First-principles data

[r2SCAN on r2SCAN+rVV10 geometries] bare monoclinic HfO2(001), surface Hf atom (bonded to 5 O, and to C of the adsorbate; 0.7 Å below the adsorbate-free surface's top heavy atom) beside intact adsorbed InMe3, coverage 0.95 per nm² (remark: the surface is metastable, as it has a lower form): Q_Bader of Hf (ground state) = 2.56 e, Hf Bader charge (core-hole state, incl. hole charge) = 2.63 e